Computed values

Crystal, Case, Functional, Remark, d_min(Hf–O) [Å], Maximum bond distance r_max(Hf–O) [Å], Bond length between surface Hf and adsorbate O [Å]
"hydroxylated monoclinic HfO2(-111), with 2.3 terminal OH and 2.3 bridging OH per nm²", "surface Hf atom (bonded to 6 O, and to O of the adsorbate; 1.8 Å below the adsorbate-free surface's top heavy atom; one of 2 alike) beside reacted acetic acid (split into C2H3O2 (on Hf) and H (on O)), coverage 0.76 per nm²", r2SCAN+rVV10, other products may be lower, 2.07, 2.26, 2.20